DFT results

With GAM, we obtain for ZrHfTa3Co [I4/mmm] (remark: doubtful: it includes the strain energy of another functional's geometry) an energy of mixing ΔE_mix (reference states: ZrHf4Co and ZrTa4Co, both in space group P4/mmm) of 10.43 meV/atom.